Simulation summary

Formula; Theory; Remark; Result
CH2C(O)CHC(CH2)O on the (100) surface of rhodium; r2SCAN+rVV10//rev-vdW-DF2; the same calculation in rev-vdW-DF2 missed its lab check; formation energy E_f with respect to gaseous CH4, H2O and H2 4.12 eV
dissociation of adsorbed HfCl into adsorbed Hf and adsorbed Cl on Hf/N-terminated HfN(100); RPBE//rev-vdW-DF2; -; intrinsic activation energy of the surface step, from the adsorbed reactant 0.80 eV